DFT results

With HSE06-D3(BJ)//r2SCAN+rVV10, we obtain for the reaction Si2H6(g) + H* → Si2H5* + H2(g) (exchange with a surface group; the molecule's Si atom gives one of its own H atoms to the leaving group, and takes the surface's) at a surface Ge atom on H-passivated Ge(110) (lateral cell area of 1.36 nm²) (remark: not checked against measurements) a binding energy before reaction (negative if bound) of -0.34 eV, a reaction energy from separated reactants to separated products of -0.54 eV, a ΔE_rxn from the separated reactants to the adsorbed products, prior to desorption of -0.58 eV and a product desorption energy of 0.04 eV.
Calculations on the band of the Si-O stretch of OH bonded to Si (mixed with the motion of the slab's own bonds; 3 modes per cell) at the reacting site after the step O-HfCl3* + HCOOH → O-HfCl2(O2CH)* + HCl (earlier: HfCl4 binds at O-H and loses Cl as HCl) on hydroxylated (101) face of α-cristobalite SiO2 with 4.9 OH nm⁻² present as single silanols (A_cell = 1.6 nm²) with DFT-PBEsol (remark: not checked against measurements; another conformer than in r2SCAN+rVV10; the product may have lower forms) yield an integrated IR absorption intensity per cell, polarised along the surface normal of 69 km/mol.
With r2SCAN+rVV10, we obtain for the etch step (*GeH)(*Si)2SiH + H2O2(g) → (*GeH)(*Si)SiH(OH) + *Si(OH) (H2O2 breaking the Si-Si back bond) on Si0.5Ge0.5(100)-(2×1):H (one H per dimer atom) (Si site with initial bond lengths Si–H 1.49 Å, Si–Si 2.35 and 2.36 Å, Si–Ge 2.46 Å, cleavage of the 2.36 Å bond, 1.22 nm² surface cell) (remark: its k-points omit Γ, so the gap may be too wide; one random arrangement of the alloy) a calculated band gap of the thin slab before the reaction step, including surface states of 1.68 eV and a calculated E_g (thin slab with surface states, after the step, any gaseous product desorbed) of 1.75 eV.
With HSE06 ΔSCF on r2SCAN geometries, we obtain for an O atom (neighbours Zn at 1.98 Å (which has 5 O), Zn at 1.99 Å (5 O), In at 2.09 Å (6 O), In at 2.40 Å (5 O); 2.6 Å from the defect) at an O vacancy holding one H (charge -1; as H on metal; the missing O was bonded to 1 In and 2 Ga; nearest metals Ga at 1.7 Å, Ga at 1.8 Å, In at 2.4 Å, Zn at 2.8 Å and Zn at 3.2 Å) in amorphous InGaZnO4 (remark: not checked against measurements; a learned potential made the glass; metals trap two of the electrons, and in HSE06 such forms are almost never as stable as charge +1; without the cell's charged background, about 0.2 eV higher per unit of positive charge) a XPS chemical shift ΔE_b of the O 1s level relative to its mean in the defect-free film of -0.58 eV.